Calculated properties

Calculations on lithium at the silicon position (Li_Si) in zinc-blende Ge0.5Si0.5 with DD-RSH-CAM yield a distance from the Li atom to its nearest neighbour, Ge (charge +1) of 2.43 Å, a displacement of the Li atom from the lattice site (charge +1) of 0.91 Å, a distance from the Li atom to its nearest neighbour, Ge (charge 0) of 2.42 Å, a displacement of the Li atom from the lattice site (charge 0) of 0.39 Å, a distance from the Li atom to its nearest neighbour, Ge (charge -1) of 2.31 Å and a displacement of the Li atom from the lattice site (charge -1) of 0.26 Å.